Relaxed structures from a DFT study of an In vacancy near the interface of pseudomorphic In0.5Ga0.5As on InP(001)

They can include metastable forms and reference structures, such as a clean host or a free molecule. Learned potentials proposed many of the starting structures, and made any amorphous part.

A periodic cell (As56Ga24In71P40, charge +3), relaxed in r2SCAN:
191
Lattice="11.8138 0 0 0 11.8138 0 0 0 35.5036" pbc="T T T"
As 4.38 1.563 0.771
As 10.287 1.562 0.769
As 1.54 4.328 0.769
As 7.447 4.326 0.771
As 4.38 7.47 0.77
As 10.288 7.468 0.771
As 1.539 10.235 0.771
As 7.446 10.233 0.769
Ga 2.96 2.948 2.238
Ga 8.871 2.945 2.239
In 0.009 5.899 2.2
In 5.916 5.901 2.199
Ga 2.962 8.854 2.237
Ga 8.867 8.852 2.237
In 0.008 11.809 2.201
In 5.915 11.805 2.199
As 7.52 1.447 3.685
As 1.609 1.454 3.688
As 4.313 4.444 3.685
As 10.225 4.439 3.688
As 1.613 7.356 3.686
As 7.518 7.357 3.688
As 4.314 10.349 3.688
As 10.218 10.349 3.684
In 0.014 2.949 5.133
In 5.918 2.947 5.114
In 0.01 8.854 5.116
In 5.917 8.854 5.124
Ga 2.966 5.903 5.154
Ga 8.873 5.898 5.15
Ga 2.962 11.81 5.151
Ga 8.869 11.803 5.155
As 4.331 1.477 6.608
As 10.234 1.468 6.617
As 1.609 4.425 6.623
As 7.508 4.416 6.606
As 4.33 7.382 6.618
As 10.238 7.38 6.608
As 1.598 10.328 6.606
As 7.506 10.324 6.62
Ga 8.865 2.941 8.052
Ga 2.982 2.953 8.06
In 0.019 5.915 8.068
In 5.926 5.897 8.062
Ga 8.875 8.845 8.055
Ga 2.962 8.862 8.051
In 0.011 11.801 8.068
In 5.913 11.811 8.065
As 1.617 1.475 9.529
As 7.503 1.474 9.55
As 10.232 4.417 9.521
As 1.61 7.403 9.549
As 7.52 7.371 9.544
As 4.316 10.334 9.541
As 10.231 10.313 9.546
As 4.349 4.42 9.556
Ga 2.961 0.003 10.978
In 5.935 2.949 11.035
In 0.022 2.954 10.963
Ga 2.988 5.924 10.962
Ga 8.882 5.88 10.968
In 5.912 8.849 10.974
In 0.016 8.865 11.024
Ga 8.857 11.788 10.963
As 10.245 1.448 12.424
As 1.613 4.455 12.424
As 4.297 1.471 12.498
As 7.566 4.425 12.514
As 10.245 7.323 12.471
As 4.337 7.379 12.474
As 7.497 10.328 12.465
As 1.599 10.384 12.499
Ga 8.845 8.793 13.847
Ga 8.963 2.914 13.898
Ga 2.954 3.021 13.886
In 0.079 5.908 13.936
In 5.941 5.907 13.927
Ga 2.98 8.888 13.885
In 5.896 11.795 13.926
In 11.805 0.048 13.951
As 10.24 10.247 15.337
As 7.522 1.527 15.391
As 4.345 4.404 15.38
As 1.623 7.449 15.384
As 7.551 7.359 15.411
As 4.286 10.341 15.418
As 1.517 1.646 15.453
As 10.402 4.313 15.462
Ga 8.548 11.483 16.507
Ga 2.952 5.896 16.744
Ga 2.916 0.058 16.832
Ga 8.941 5.852 16.834
In 5.874 2.917 16.9
In 5.875 8.801 16.865
In 11.79 8.812 16.897
As 11.778 2.861 17.006
As 1.473 4.454 18.162
As 4.343 1.37 18.328
As 7.456 4.496 18.286
As 4.325 7.243 18.308
As 10.274 7.256 18.332
As 7.422 10.397 18.337
As 1.495 10.45 18.282
In 2.923 2.958 19.841
In 0.008 5.862 19.89
In 5.891 5.906 19.932
In 2.945 8.848 19.877
In 8.855 8.81 19.881
In 5.865 11.8 19.925
In 8.632 3.205 20.184
In 0.239 11.606 20.209
P 4.407 4.396 21.349
P 1.464 7.367 21.344
P 7.359 1.438 21.403
P 1.492 1.551 21.431
P 10.396 4.426 21.44
P 7.366 7.392 21.383
P 4.424 10.296 21.378
P 10.29 10.3 21.394
In 5.862 2.951 22.907
In 2.952 5.9 22.861
In 8.843 5.932 22.906
In 0.004 8.813 22.899
In 5.894 8.844 22.908
In 2.981 11.792 22.898
In 8.858 11.804 22.933
In 11.806 2.938 22.991
P 7.374 4.421 24.331
P 4.417 7.361 24.341
P 1.473 10.322 24.328
P 4.425 1.46 24.364
P 10.323 1.453 24.387
P 1.493 4.442 24.36
P 10.331 7.376 24.363
P 7.372 10.322 24.354
In 5.899 5.896 25.845
In 2.95 8.846 25.844
In 2.951 2.95 25.865
In 8.839 2.953 25.863
In 0.004 5.9 25.864
In 8.852 8.856 25.865
In 0.008 11.784 25.862
In 5.907 11.799 25.865
P 1.476 1.461 27.304
P 7.377 1.466 27.313
P 4.435 4.422 27.309
P 10.332 4.423 27.303
P 1.476 7.379 27.309
P 7.377 7.367 27.303
P 4.423 10.323 27.302
P 10.337 10.324 27.314
In 5.904 2.945 28.808
In 11.811 2.942 28.796
In 2.954 5.899 28.803
In 8.858 5.899 28.805
In 0 8.849 28.808
In 5.904 8.848 28.798
In 2.955 11.802 28.805
In 8.861 11.806 28.807
P 4.424 1.474 30.262
P 10.333 1.476 30.26
P 1.482 4.41 30.254
P 7.391 4.412 30.262
P 4.425 7.382 30.261
P 10.331 7.38 30.262
P 1.483 10.319 30.262
P 7.388 10.317 30.256
In 0.003 5.896 31.725
In 5.909 5.898 31.727
In 0.003 11.806 31.728
In 5.91 11.804 31.726
In 2.954 2.945 31.767
In 8.863 2.945 31.77
In 2.956 8.852 31.77
In 8.861 8.852 31.768
P 1.474 1.444 33.215
P 7.381 1.443 33.214
P 4.439 4.444 33.213
P 10.347 4.444 33.215
P 1.473 7.35 33.213
P 7.381 7.35 33.215
P 4.439 10.352 33.215
P 10.346 10.351 33.213
In 0.005 2.945 34.668
In 5.912 2.945 34.668
In 2.959 5.899 34.722
In 8.866 5.899 34.723
In 0.005 8.852 34.668
In 5.912 8.852 34.668
In 2.959 11.806 34.723
In 8.865 11.805 34.722

A periodic cell (As56Ga24In71P40, charge +1), relaxed in r2SCAN:
191
Lattice="11.8138 0 0 0 11.8138 0 0 0 35.5036" pbc="T T T"
As 4.382 1.559 0.765
As 10.29 1.558 0.764
As 1.542 4.325 0.765
As 7.45 4.324 0.766
As 4.383 7.466 0.765
As 10.29 7.465 0.765
As 1.541 10.232 0.766
As 7.448 10.23 0.766
Ga 2.965 2.945 2.237
Ga 8.874 2.942 2.238
In 0.013 5.898 2.201
In 5.92 5.899 2.2
Ga 8.871 8.849 2.237
Ga 2.965 8.851 2.238
In 0.011 11.807 2.201
In 5.918 11.804 2.201
As 7.524 1.446 3.69
As 1.614 1.452 3.692
As 4.319 4.441 3.689
As 10.229 4.436 3.692
As 1.617 7.356 3.691
As 7.523 7.355 3.692
As 4.318 10.346 3.692
As 10.224 10.346 3.688
In 0.02 2.949 5.146
In 5.925 2.947 5.131
In 0.016 8.855 5.133
In 5.923 8.853 5.138
Ga 2.972 5.901 5.167
Ga 8.879 5.896 5.163
Ga 2.968 11.809 5.164
Ga 8.875 11.802 5.167
As 4.338 1.474 6.621
As 10.242 1.467 6.628
As 1.615 4.425 6.635
As 7.516 4.416 6.623
As 4.337 7.379 6.631
As 10.245 7.377 6.621
As 1.603 10.331 6.623
As 7.513 10.324 6.632
Ga 8.877 2.94 8.079
Ga 2.989 2.952 8.084
In 0.026 5.914 8.095
In 5.934 5.898 8.09
Ga 8.882 8.845 8.08
Ga 2.97 8.862 8.076
In 0.017 11.804 8.099
In 5.922 11.81 8.092
As 10.244 4.416 9.547
As 1.625 1.48 9.553
As 7.515 1.473 9.569
As 4.356 4.417 9.575
As 1.616 7.404 9.569
As 7.528 7.374 9.567
As 4.326 10.33 9.562
As 10.236 10.313 9.566
Ga 2.972 0.004 11.014
In 0.038 2.962 11.012
Ga 2.996 5.925 10.995
Ga 8.892 5.883 11.007
In 5.922 8.851 11.018
Ga 8.863 11.785 11.005
In 5.951 2.95 11.067
In 0.024 8.869 11.058
As 10.256 1.446 12.448
As 4.321 1.468 12.518
As 7.573 4.426 12.539
As 1.629 4.468 12.464
As 10.253 7.334 12.5
As 4.346 7.375 12.503
As 7.5 10.329 12.507
As 1.607 10.385 12.525
Ga 8.974 2.911 13.938
Ga 2.985 3.02 13.923
Ga 8.854 8.793 13.911
Ga 2.986 8.886 13.93
In 0.002 0.051 13.998
In 0.086 5.927 13.988
In 5.95 5.907 13.977
In 5.895 11.792 13.992
As 7.529 1.527 15.422
As 4.369 4.401 15.429
As 1.63 7.465 15.434
As 10.252 10.252 15.38
As 1.557 1.645 15.459
As 10.401 4.33 15.473
As 7.558 7.347 15.462
As 4.276 10.335 15.468
Ga 8.574 11.502 16.582
Ga 2.982 5.915 16.797
Ga 2.872 0.027 16.911
Ga 8.916 5.803 16.916
In 5.871 8.789 16.914
As 0.003 2.884 16.989
In 5.938 2.956 16.983
In 0.023 8.872 16.981
As 1.494 4.466 18.182
As 4.356 1.372 18.336
As 10.286 7.264 18.34
As 7.646 4.319 18.425
As 4.338 7.244 18.376
As 7.415 10.385 18.363
As 1.335 10.628 18.413
In 11.398 0.387 19.855
In 9.23 2.547 19.852
In 2.896 2.915 19.88
In 5.984 5.807 19.914
In 11.787 5.828 19.925
In 8.888 8.828 19.924
In 2.859 8.93 19.864
In 5.888 0.013 19.967
P 4.412 4.385 21.335
P 1.456 7.368 21.329
P 10.337 10.351 21.349
P 1.401 1.482 21.354
P 7.407 1.477 21.367
P 10.335 4.34 21.374
P 7.367 7.375 21.368
P 4.412 10.296 21.364
In 5.899 2.929 22.848
In 2.954 5.899 22.825
In 8.855 5.866 22.827
In 11.799 8.851 22.834
In 2.91 11.801 22.814
In 0.021 2.962 22.912
In 5.886 8.832 22.873
In 8.823 11.763 22.866
P 4.406 1.448 24.3
P 10.322 1.448 24.319
P 1.499 4.444 24.345
P 7.373 4.411 24.314
P 4.414 7.355 24.328
P 10.325 7.36 24.3
P 1.465 10.318 24.31
P 7.358 10.303 24.346
In 2.96 2.936 25.812
In 8.854 2.929 25.803
In 5.903 5.884 25.81
In 11.807 5.907 25.808
In 2.94 8.847 25.807
In 8.856 8.828 25.81
In 5.883 11.799 25.807
In 11.8 11.795 25.803
P 1.471 1.456 27.273
P 7.37 1.457 27.276
P 4.432 4.412 27.288
P 10.332 4.416 27.271
P 1.469 7.373 27.287
P 7.377 7.358 27.284
P 4.418 10.32 27.283
P 10.332 10.315 27.278
In 5.908 2.936 28.769
In 11.81 2.939 28.754
In 2.95 5.892 28.766
In 8.86 5.886 28.768
In 5.903 8.845 28.762
In 11.809 8.849 28.77
In 2.945 11.8 28.768
In 8.854 11.796 28.759
P 4.422 1.468 30.241
P 10.329 1.469 30.233
P 1.479 4.405 30.236
P 7.39 4.405 30.244
P 4.423 7.376 30.24
P 10.329 7.375 30.241
P 1.479 10.316 30.244
P 7.387 10.313 30.238
In 2.954 2.941 31.741
In 8.864 2.937 31.742
In 0.002 5.893 31.7
In 5.909 5.894 31.701
In 2.955 8.848 31.742
In 8.861 8.847 31.741
In 5.908 11.8 31.701
In 11.812 11.804 31.701
P 1.473 1.441 33.201
P 7.381 1.438 33.201
P 4.439 4.44 33.201
P 10.347 4.439 33.201
P 1.474 7.346 33.201
P 7.381 7.346 33.202
P 4.439 10.347 33.202
P 10.345 10.347 33.201
In 0.007 2.943 34.656
In 5.914 2.942 34.656
In 2.96 5.896 34.708
In 8.867 5.895 34.708
In 5.913 8.849 34.655
In 0.006 8.85 34.655
In 2.959 11.803 34.708
In 8.866 11.802 34.709

A periodic cell (As56Ga24In71P40, charge +3), relaxed in HSE06:
191
Lattice="11.8138 0 0 0 11.8138 0 0 0 35.5036" pbc="T T T"
As 4.38 1.548 0.744
As 10.287 1.547 0.74
As 1.536 4.322 0.741
As 7.443 4.321 0.742
As 4.38 7.454 0.741
As 10.288 7.453 0.743
As 1.536 10.229 0.742
As 7.443 10.229 0.741
Ga 2.953 2.933 2.207
Ga 8.861 2.93 2.204
In 0.003 5.885 2.17
In 5.909 5.886 2.168
Ga 2.956 8.84 2.205
Ga 8.861 8.839 2.205
In 0.002 11.794 2.169
In 5.908 11.791 2.169
As 1.594 1.44 3.668
As 7.504 1.436 3.664
As 4.308 4.431 3.663
As 10.217 4.424 3.662
As 1.599 7.345 3.664
As 7.502 7.346 3.666
As 4.309 10.335 3.666
As 10.215 10.336 3.662
In 5.898 2.928 5.091
In 11.807 2.931 5.105
Ga 2.954 5.888 5.129
Ga 8.858 5.88 5.121
In 0 8.843 5.092
In 5.901 8.837 5.102
Ga 2.949 11.792 5.129
Ga 8.855 11.788 5.127
As 4.316 1.46 6.597
As 10.22 1.451 6.603
As 1.582 4.409 6.599
As 7.481 4.402 6.589
As 4.313 7.371 6.609
As 10.227 7.364 6.584
As 1.581 10.31 6.6
As 7.484 10.312 6.602
Ga 2.943 2.928 8.036
Ga 8.832 2.918 8.028
In 0.01 5.908 8.041
In 5.905 5.885 8.044
Ga 8.853 8.823 8.023
Ga 2.947 8.847 8.054
In 5.891 11.789 8.052
In 11.812 11.788 8.051
As 1.59 1.454 9.537
As 7.472 1.458 9.549
As 4.307 4.41 9.528
As 10.212 4.409 9.489
As 7.487 7.37 9.534
As 10.219 10.283 9.519
As 1.579 7.38 9.561
As 4.304 10.32 9.55
In 11.788 2.945 10.932
Ga 8.861 5.867 10.921
Ga 8.829 11.738 10.931
In 5.85 2.916 11.001
Ga 2.971 5.903 10.97
In 5.895 8.84 10.992
In 11.807 8.862 11.025
Ga 2.942 11.796 10.997
As 10.258 1.384 12.4
As 1.591 4.371 12.446
As 4.276 1.446 12.529
As 7.469 4.461 12.464
As 10.161 7.339 12.493
As 4.317 7.364 12.488
As 7.476 10.328 12.479
As 1.577 10.36 12.522
Ga 8.561 2.618 13.569
In 0.273 6.162 13.721
Ga 2.983 8.88 13.93
Ga 8.857 8.891 13.934
In 11.81 0.013 14.016
Ga 2.921 2.942 13.975
In 5.863 5.884 13.988
In 5.896 11.789 13.971
As 7.508 1.506 15.44
As 4.289 4.386 15.427
As 7.465 7.431 15.4
As 4.29 10.343 15.448
As 10.225 10.307 15.421
As 1.633 7.44 15.487
As 1.531 1.546 15.566
Ga 8.942 0.035 16.846
As 11.791 3.045 16.795
In 5.885 2.966 16.917
Ga 2.933 5.843 16.878
In 0 8.901 16.937
Ga 2.96 -0.001 16.956
In 5.878 8.899 16.961
Ga 8.56 6.271 17.211
As 10.476 1.491 18.252
As 1.478 4.341 18.296
As 7.512 10.458 18.342
As 4.427 1.363 18.373
As 7.453 4.487 18.371
As 4.363 7.241 18.356
As 10.337 7.324 18.411
As 1.571 10.394 18.388
In 8.962 2.961 19.921
In 0.083 0.013 19.979
In 2.988 2.878 19.953
In 0.01 5.815 19.979
In 5.904 5.899 20.011
In 2.988 8.82 19.957
In 8.879 8.905 19.983
In 5.961 11.79 19.992
P 7.449 1.498 21.37
P 4.436 4.385 21.404
P 1.485 7.345 21.38
P 7.399 7.401 21.405
P 4.471 10.297 21.406
P 10.388 10.357 21.402
P 1.506 1.482 21.452
P 10.366 4.392 21.452
In 8.891 0.005 22.902
In 5.949 2.936 22.9
In 2.97 5.885 22.901
In 8.871 5.909 22.907
In 0.027 8.839 22.897
In 5.929 8.848 22.935
In 2.996 11.782 22.909
In 0.031 2.935 22.962
P 4.47 1.457 24.346
P 10.359 7.375 24.349
P 1.505 10.311 24.347
P 10.357 1.456 24.378
P 1.509 4.424 24.375
P 7.405 4.422 24.353
P 4.446 7.359 24.355
P 7.417 10.336 24.352
In 2.989 2.931 25.849
In 5.924 5.889 25.85
In 8.884 8.851 25.848
In 0.028 11.784 25.85
In 8.877 2.944 25.856
In 0.018 5.899 25.852
In 2.974 8.839 25.852
In 5.935 11.799 25.851
P 1.502 1.455 27.295
P 7.403 1.462 27.306
P 4.454 4.413 27.306
P 10.357 4.421 27.302
P 1.495 7.368 27.306
P 7.403 7.369 27.295
P 4.453 10.321 27.297
P 10.36 10.32 27.305
In 0.021 2.934 28.778
In 5.925 2.935 28.791
In 2.97 5.887 28.789
In 8.875 5.893 28.788
In 0.018 8.842 28.791
In 5.925 8.842 28.782
In 2.974 11.794 28.787
In 8.88 11.797 28.789
P 4.44 1.466 30.247
P 10.351 1.469 30.244
P 1.496 4.403 30.244
P 7.405 4.408 30.247
P 4.441 7.374 30.244
P 10.346 7.374 30.248
P 1.499 10.314 30.247
P 7.404 10.312 30.244
In 2.965 2.933 31.741
In 8.875 2.935 31.74
In 0.012 5.886 31.703
In 5.919 5.888 31.704
In 2.967 8.841 31.741
In 8.872 8.842 31.742
In 0.014 11.796 31.703
In 5.92 11.794 31.704
P 1.482 1.437 33.193
P 7.389 1.438 33.191
P 4.446 4.433 33.192
P 10.354 4.434 33.193
P 1.481 7.343 33.191
P 7.388 7.344 33.193
P 4.447 10.341 33.193
P 10.354 10.341 33.192
In 0.007 2.933 34.638
In 5.914 2.932 34.637
In 0.008 8.839 34.638
In 5.914 8.84 34.638
In 2.961 5.886 34.686
In 8.868 5.886 34.687
In 2.962 11.793 34.687
In 8.868 11.793 34.685

A periodic cell (As56Ga24In71P40, charge +3), relaxed in HSE06:
191
Lattice="11.8138 0 0 0 11.8138 0 0 0 35.5036" pbc="T T T"
As 4.376 1.549 0.749
As 10.284 1.548 0.747
As 1.532 4.324 0.747
As 7.439 4.324 0.749
As 4.378 7.456 0.747
As 10.285 7.455 0.749
As 1.532 10.232 0.748
As 7.439 10.231 0.747
Ga 2.95 2.937 2.217
Ga 8.86 2.934 2.216
In 0 5.886 2.183
In 5.906 5.889 2.182
Ga 2.954 8.843 2.216
Ga 8.859 8.841 2.216
In 5.905 11.794 2.182
In 11.812 11.796 2.183
As 1.591 1.444 3.672
As 7.502 1.439 3.668
As 4.306 4.433 3.67
As 10.216 4.426 3.672
As 1.597 7.348 3.668
As 7.502 7.348 3.671
As 4.307 10.337 3.672
As 10.213 10.337 3.67
In 5.902 2.934 5.103
In 11.806 2.931 5.12
Ga 2.951 5.892 5.14
Ga 8.857 5.885 5.136
In 5.903 8.84 5.112
In 11.81 8.84 5.104
Ga 2.947 11.797 5.136
Ga 8.854 11.792 5.14
As 4.316 1.464 6.597
As 10.215 1.455 6.613
As 1.582 4.413 6.606
As 7.484 4.405 6.598
As 4.318 7.37 6.61
As 10.226 7.366 6.597
As 1.577 10.315 6.598
As 7.486 10.314 6.608
Ga 2.954 2.94 8.044
Ga 2.945 8.849 8.048
Ga 8.857 8.833 8.044
Ga 8.838 2.928 8.051
In 5.906 5.884 8.058
In 11.809 5.893 8.059
In 5.894 11.797 8.054
In 11.8 11.78 8.06
As 1.583 1.464 9.517
As 4.32 4.406 9.546
As 10.209 4.406 9.524
As 1.584 7.38 9.542
As 7.499 7.361 9.538
As 4.304 10.322 9.54
As 10.214 10.291 9.545
As 7.467 1.46 9.552
Ga 2.938 0 10.966
In 5.884 2.931 11.032
In 11.797 2.926 10.961
Ga 2.963 5.906 10.962
Ga 8.86 5.878 10.975
In 5.907 8.845 10.974
In 11.804 8.829 11.02
Ga 8.831 11.77 10.96
As 10.21 1.426 12.427
As 1.571 4.43 12.428
As 4.259 1.456 12.516
As 7.519 4.408 12.497
As 10.226 7.311 12.502
As 4.327 7.366 12.469
As 7.479 10.315 12.478
As 1.57 10.37 12.472
Ga 8.863 2.859 13.89
Ga 2.858 2.966 13.903
In 5.929 5.899 13.925
Ga 8.842 8.807 13.891
Ga 2.973 8.903 13.853
In 5.878 11.787 13.931
In 11.741 11.785 13.937
In 0.014 5.83 13.954
As 1.574 7.446 15.344
As 7.471 1.474 15.39
As 4.309 4.356 15.396
As 7.532 7.351 15.428
As 10.203 10.247 15.393
As 4.274 10.336 15.422
As 1.411 1.564 15.471
As 10.307 4.231 15.463
Ga 3.286 6.223 16.512
Ga 2.88 0.027 16.849
Ga 8.905 5.822 16.848
Ga 8.869 11.798 16.759
In 5.947 2.963 16.909
In 0.031 8.882 16.906
In 5.949 8.894 16.875
As 0.037 3.01 17.001
As 10.35 1.433 18.175
As 4.37 1.389 18.303
As 7.474 4.505 18.345
As 10.325 7.253 18.3
As 1.543 10.432 18.348
As 7.492 10.447 18.324
As 4.407 7.308 18.356
In 0.001 0.019 19.901
In 8.899 2.926 19.857
In 5.958 5.895 19.938
In 2.966 8.887 19.898
In 8.873 8.851 19.895
In 5.933 11.788 19.944
In 3.206 2.664 20.214
In 11.569 6.108 20.236
P 7.417 1.484 21.359
P 10.329 4.334 21.443
P 4.466 4.445 21.417
P 1.532 7.397 21.41
P 7.398 7.397 21.389
P 4.456 10.306 21.394
P 10.358 10.331 21.356
P 1.427 1.453 21.451
In 5.963 2.93 22.917
In 2.963 5.89 22.944
In 8.839 5.903 22.912
In 0.004 8.886 22.91
In 5.928 8.851 22.914
In 2.978 11.761 22.918
In 8.871 11.796 22.871
In 0.017 2.944 22.996
P 4.449 1.461 24.336
P 10.35 7.374 24.333
P 7.404 10.333 24.344
P 10.331 1.441 24.364
P 1.498 4.427 24.392
P 7.397 4.42 24.371
P 4.45 7.373 24.359
P 1.491 10.319 24.371
In 8.872 8.849 25.846
In 5.923 11.798 25.847
In 2.983 2.928 25.865
In 8.873 2.931 25.868
In 0.001 5.911 25.864
In 5.914 5.896 25.867
In 2.97 8.839 25.868
In 0.005 11.797 25.866
P 1.49 1.459 27.302
P 7.388 1.459 27.306
P 4.445 4.415 27.311
P 10.347 4.42 27.303
P 1.485 7.371 27.312
P 7.399 7.372 27.3
P 4.446 10.327 27.3
P 10.346 10.317 27.306
In 0.012 2.939 28.793
In 5.918 2.936 28.802
In 2.961 5.889 28.802
In 8.867 5.893 28.8
In 0.008 8.846 28.802
In 5.919 8.847 28.793
In 2.965 11.796 28.799
In 8.868 11.796 28.798
P 10.341 1.469 30.245
P 4.435 7.377 30.247
P 4.432 1.468 30.252
P 1.489 4.406 30.252
P 7.398 4.408 30.252
P 10.339 7.374 30.252
P 1.491 10.315 30.252
P 7.396 10.314 30.252
In 0.005 5.889 31.717
In 5.912 5.891 31.716
In 0.006 11.798 31.715
In 5.913 11.796 31.717
In 2.96 2.936 31.755
In 8.868 2.936 31.753
In 2.961 8.843 31.753
In 8.866 8.843 31.755
P 1.475 1.438 33.198
P 7.383 1.439 33.197
P 4.441 4.436 33.197
P 10.347 4.434 33.198
P 1.477 7.346 33.197
P 7.383 7.345 33.198
P 4.44 10.342 33.198
P 10.348 10.342 33.197
In 5.91 8.842 34.65
In 0.003 2.935 34.651
In 5.91 2.935 34.651
In 2.957 5.889 34.699
In 8.863 5.888 34.7
In 0.003 8.842 34.651
In 2.956 11.796 34.7
In 8.863 11.795 34.699

A periodic cell (As56Ga24In71P40, charge +2, net moment 1 μB), relaxed in HSE06:
191
Lattice="11.8138 0 0 0 11.8138 0 0 0 35.5036" pbc="T T T"
As 4.384 1.555 0.749
As 10.291 1.554 0.747
As 1.54 4.332 0.748
As 7.447 4.33 0.749
As 4.384 7.462 0.748
As 10.292 7.461 0.748
As 1.539 10.239 0.749
As 7.446 10.237 0.748
Ga 2.963 2.945 2.22
Ga 8.873 2.943 2.22
In 0.011 5.897 2.187
In 5.918 5.899 2.185
Ga 8.87 8.85 2.219
Ga 2.964 8.852 2.22
In 0.01 11.807 2.187
In 5.917 11.804 2.186
As 7.517 1.448 3.675
As 1.607 1.454 3.677
As 4.321 4.44 3.675
As 10.232 4.435 3.678
As 1.61 7.357 3.675
As 7.515 7.357 3.677
As 4.321 10.345 3.677
As 10.226 10.345 3.674
In 0.016 2.947 5.131
In 5.921 2.945 5.115
Ga 2.969 5.901 5.15
Ga 8.875 5.896 5.146
In 0.012 8.853 5.116
In 5.92 8.852 5.123
Ga 2.965 11.808 5.147
Ga 8.871 11.801 5.15
As 4.338 1.474 6.609
As 10.241 1.466 6.616
As 1.606 4.424 6.622
As 7.506 4.415 6.609
As 4.336 7.379 6.618
As 10.245 7.378 6.609
As 1.595 10.328 6.609
As 7.504 10.324 6.62
Ga 8.87 2.939 8.062
Ga 2.984 2.951 8.068
In 0.021 5.912 8.078
In 5.928 5.896 8.073
Ga 8.877 8.844 8.064
Ga 2.965 8.86 8.061
In 0.012 11.801 8.08
In 5.917 11.809 8.075
As 1.613 1.476 9.541
As 10.241 4.416 9.535
As 7.503 1.472 9.56
As 4.355 4.417 9.566
As 1.607 7.401 9.559
As 7.518 7.371 9.556
As 4.324 10.331 9.553
As 10.237 10.312 9.557
Ga 2.963 0.002 10.998
In 0.028 2.956 10.99
Ga 2.99 5.922 10.982
Ga 8.885 5.88 10.991
In 5.917 8.849 10.999
In 0.018 8.864 11.043
Ga 8.859 11.785 10.988
In 5.939 2.948 11.054
As 10.253 1.448 12.445
As 4.309 1.468 12.515
As 7.563 4.423 12.532
As 1.615 4.457 12.452
As 10.252 7.326 12.494
As 4.344 7.376 12.494
As 7.494 10.326 12.494
As 1.596 10.382 12.518
Ga 8.965 2.911 13.93
Ga 2.967 3.019 13.917
Ga 8.851 8.793 13.89
Ga 2.98 8.885 13.916
In 11.81 0.05 13.982
In 0.081 5.913 13.971
In 5.945 5.906 13.958
In 5.892 11.792 13.963
As 7.515 1.522 15.416
As 4.361 4.404 15.415
As 7.548 7.352 15.448
As 1.62 7.453 15.42
As 10.251 10.251 15.371
As 1.528 1.643 15.476
As 10.405 4.319 15.487
As 4.285 10.337 15.453
Ga 8.558 11.491 16.564
Ga 2.967 5.905 16.785
Ga 2.896 0.039 16.887
Ga 8.925 5.831 16.89
In 0.001 8.842 16.948
In 5.867 8.791 16.901
In 5.906 2.938 16.951
As 11.794 2.874 17.013
As 1.481 4.454 18.189
As 4.354 1.376 18.349
As 7.543 4.409 18.374
As 4.334 7.244 18.362
As 10.284 7.266 18.354
As 7.409 10.377 18.368
As 1.423 10.525 18.367
In 2.916 2.942 19.875
In -0.001 5.851 19.92
In 5.94 5.856 19.94
In 8.867 8.816 19.917
In 2.906 8.887 19.893
In 11.716 0.107 20.024
In 8.955 2.862 20.008
In 5.875 11.808 19.957
P 7.379 1.442 21.403
P 1.46 1.529 21.414
P 4.412 4.393 21.357
P 10.382 4.395 21.427
P 1.464 7.367 21.353
P 7.368 7.381 21.39
P 4.42 10.296 21.386
P 10.301 10.319 21.391
In 5.886 2.945 22.883
In 2.955 5.899 22.857
In 8.848 5.899 22.876
In 0.001 8.835 22.873
In 5.893 8.839 22.901
In 2.949 11.792 22.867
In 8.839 11.781 22.914
In 0.013 2.955 22.964
P 4.42 1.456 24.335
P 7.377 4.414 24.329
P 4.419 7.359 24.341
P 10.331 7.37 24.334
P 1.47 10.321 24.326
P 10.326 1.452 24.355
P 1.5 4.444 24.364
P 7.366 10.311 24.361
In 2.961 2.942 25.842
In 8.851 2.94 25.836
In 0 5.906 25.84
In 5.904 5.89 25.831
In 2.947 8.847 25.829
In 8.858 8.84 25.841
In 5.896 11.8 25.84
In 11.812 11.792 25.835
P 1.476 1.459 27.288
P 7.377 1.462 27.294
P 4.437 4.417 27.298
P 10.334 4.42 27.287
P 1.475 7.377 27.297
P 7.38 7.362 27.293
P 4.423 10.322 27.293
P 10.337 10.32 27.295
In 0 2.941 28.771
In 5.909 2.941 28.785
In 2.955 5.896 28.78
In 8.861 5.892 28.782
In 0 8.85 28.785
In 5.906 8.846 28.775
In 2.952 11.801 28.783
In 8.86 11.801 28.779
P 4.426 1.47 30.243
P 10.334 1.472 30.238
P 1.482 4.409 30.238
P 7.392 4.409 30.246
P 4.427 7.378 30.242
P 10.333 7.377 30.243
P 1.483 10.319 30.246
P 7.389 10.316 30.239
In 2.956 2.943 31.741
In 8.866 2.941 31.743
In 0.004 5.894 31.704
In 5.911 5.896 31.706
In 2.958 8.849 31.743
In 8.863 8.849 31.741
In 0.002 11.805 31.706
In 5.911 11.801 31.704
P 1.476 1.445 33.193
P 7.383 1.443 33.193
P 4.44 4.439 33.193
P 10.349 4.439 33.193
P 1.476 7.35 33.193
P 7.383 7.35 33.194
P 4.441 10.347 33.194
P 10.347 10.347 33.193
In 0.008 2.944 34.647
In 5.914 2.943 34.647
In 0.007 8.85 34.647
In 5.914 8.85 34.646
In 2.961 5.897 34.694
In 8.868 5.896 34.695
In 2.96 11.804 34.695
In 8.867 11.803 34.695
